Calculated properties

With HSE, we obtain for MnOF2 in P-1, No. 2 a magnitude of the largest Mn magnetic moment within atomic spheres of 4.28 μB and a magnitude of the largest O magnetic moment within atomic spheres of 0.56 μB.
With HSE, we obtain for BaO4 in C2/c, No. 15 a magnitude of the largest O magnetic moment within atomic spheres of 0.34 μB.
Calculations on Ti3PoCl7 in P3m1, No. 156 with HSE yield a magnitude of the largest Ti magnetic moment within atomic spheres of 0.84 μB.
With HSE, we obtain for NiLiRb2Cl6 in P-3m1, No. 164 a magnitude of the largest Ni magnetic moment within atomic spheres of 1.26 μB.
With HSE, we obtain for CoEuF6 in P-1, No. 2 a magnitude of the largest Eu magnetic moment within atomic spheres of 5.85 μB, a magnitude of the largest Co magnetic moment within atomic spheres of 3.22 μB and a magnitude of the largest F magnetic moment within atomic spheres of 0.12 μB.
With HSE, we obtain for BaBiF6 in P42/mcm a magnitude of the largest Bi magnetic moment within atomic spheres of 0.15 μB and a magnitude of the largest F magnetic moment within atomic spheres of 0.12 μB.
With HSE, we obtain for TiBa2O3F in P4/nmm, No. 129 a magnitude of the largest Ti magnetic moment within atomic spheres of 0.66 μB.
With HSE, we obtain for zircon-type CrPrO4 (remark: 4f moments left out) a magnitude of the largest Cr magnetic moment within atomic spheres of 0.76 μB.
Calculations on Fe2MgTlCl8 in P-1, No. 2 with HSE yield a magnitude of the largest Fe magnetic moment within atomic spheres of 4.05 μB and a magnitude of the largest Cl magnetic moment within atomic spheres of 0.22 μB.
Calculations on Cu3Hf3S8 in R-3m with HSE yield a magnitude of the largest Cu magnetic moment within atomic spheres of 0.48 μB.
With HSE, we obtain for Cu3GeF8 in C222, No. 21 a magnitude of the largest Cu magnetic moment within atomic spheres of 0.51 μB.
With HSE, we obtain for PtCaRa2O6 in Fm-3m, No. 225 a magnitude of the largest Pt magnetic moment within atomic spheres of 0.75 μB and a magnitude of the largest O magnetic moment within atomic spheres of 0.18 μB.
With HSE, we obtain for VCu2Rb3Cl9 in P-3m1, No. 164 a magnitude of the largest V magnetic moment within atomic spheres of 1.86 μB, a magnitude of the largest Cu magnetic moment within atomic spheres of 0.35 μB and a magnitude of the largest Cl magnetic moment within atomic spheres of 0.13 μB.
With HSE, we obtain for TaRhCoO6 in P42nm, No. 102 a magnitude of the largest Rh magnetic moment within atomic spheres of 0.53 μB.
Calculations on Co3K6Cl14 in P1, No. 1 with HSE yield a magnitude of the largest Co magnetic moment within atomic spheres of 3.07 μB and a magnitude of the largest Cl magnetic moment within atomic spheres of 0.18 μB.
With HSE, we obtain for Ce2Ba2O5 in C2/m, No. 12 a magnitude of the largest Ce magnetic moment within atomic spheres of 0.93 μB.
Calculations on PtBaIO6 in P312, No. 149 with HSE yield a magnitude of the largest O magnetic moment within atomic spheres of 0.13 μB.
With HSE, we obtain for NiHg2K2Br8 in C2/m, No. 12 a magnitude of the largest Ni magnetic moment within atomic spheres of 1.66 μB.
Calculations on bilayer nickelate Ni2La3O6 with HSE yield a magnitude of the largest Ni magnetic moment within atomic spheres of 1.42 μB.
With HSE, we obtain for Ni3Cr2VP6O24 in R3, No. 146 a magnitude of the largest Cr magnetic moment within atomic spheres of 2.69 μB, a magnitude of the largest Ni magnetic moment within atomic spheres of 2.10 μB and a magnitude of the largest O magnetic moment within atomic spheres of 0.16 μB.
Calculations on RuNiSr2O6 in Fm-3m, No. 225 with HSE yield a magnitude of the largest Ni magnetic moment within atomic spheres of 1.76 μB, a magnitude of the largest Ru magnetic moment within atomic spheres of 1.23 μB and a magnitude of the largest O magnetic moment within atomic spheres of 0.12 μB.
Calculations on RhCoF6 in P-1, No. 2 with HSE yield a magnitude of the largest Co magnetic moment within atomic spheres of 2.64 μB and a magnitude of the largest Rh magnetic moment within atomic spheres of 0.60 μB.
Calculations on PtCa3O6 in R-3, No. 148 with HSE yield a magnitude of the largest Pt magnetic moment within atomic spheres of 0.81 μB and a magnitude of the largest O magnetic moment within atomic spheres of 0.18 μB.
Calculations on Fr2N2Br in C2/m, No. 12 with HSE yield a magnitude of the largest N magnetic moment within atomic spheres of 0.14 μB.
With HSE, we obtain for Sn3SrBa4O12 in Im-3m, No. 229 a magnitude of the largest O magnetic moment within atomic spheres of 0.40 μB.
Calculations on GaSrTeO6 in P-31c, No. 163 with HSE yield a magnitude of the largest O magnetic moment within atomic spheres of 0.24 μB.
Calculations on Ce3NaK4O8 in R-3m, No. 166 with HSE yield a magnitude of the largest Ce magnetic moment within atomic spheres of 0.83 μB.
With HSE, we obtain for Na5Ce3Se8 in R-3m a magnitude of the largest Ce magnetic moment within atomic spheres of 1.00 μB.
Calculations on Ce2TlS6 in Immm, No. 71 with HSE yield a magnitude of the largest Ce magnetic moment within atomic spheres of 0.98 μB.